spinel MgGa2O4, neutral O vacancy / DFT-r2SCAN / change in total supercell magnetisation on introducing a vacancy 0.00 Bohr magnetons
BaMg2N2 (space group P-3m1), neutral Ba vacancy / r²SCAN+rVV10 / change in total supercell magnetisation on introducing a vacancy 0.00 Bohr magnetons
MnFe3NiAl3 (space group R-3m), neutral Fe vacancy / DFT-r2SCAN / change in total supercell magnetisation on introducing a vacancy 1.43 Bohr magnetons
ordered Sc0.2Al0.8N (space group R3m, rhombohedral), neutral N vacancy / DFT-r2SCAN / change in total supercell magnetisation on introducing a vacancy 1 Bohr magnetons
Nb20Co3Pt6Al (space group P2/m, monoclinic), neutral Co vacancy / DFT-r2SCAN / change in total supercell magnetisation on introducing a vacancy 1.21 Bohr magnetons
Sr4W3S7 (space group Fm-3m), neutral S vacancy / DFT-r2SCAN / change in total supercell magnetisation on introducing a vacancy 0.00 Bohr magnetons
Eu4Hf13N21 (space group C2/m), neutral N vacancy / DFT-r2SCAN / change in total supercell magnetisation on introducing a vacancy -2.09 Bohr magnetons
ThAgZn (space group P6_3/mmc, hexagonal), neutral Zn vacancy / DFT-r2SCAN / change in total supercell magnetisation on introducing a vacancy 0.00 Bohr magnetons
Ni6Pt5 (space group P1, triclinic), neutral Ni vacancy / DFT-r2SCAN / change in total supercell magnetisation on introducing a vacancy -0.85 Bohr magnetons
CdSiN2 (space group Pna2_1, orthorhombic), neutral Cd vacancy / DFT-r2SCAN / change in total supercell magnetisation on introducing a vacancy 1.94 Bohr magnetons
CuGa3Se5 (space group C222, orthorhombic), neutral Cu vacancy / r²SCAN+rVV10 / change in total supercell magnetisation on introducing a vacancy 1 Bohr magnetons
Sc4AlN3 (space group Pmmn), neutral Al vacancy / DFT-r2SCAN / change in total supercell magnetisation on introducing a vacancy 0.44 Bohr magnetons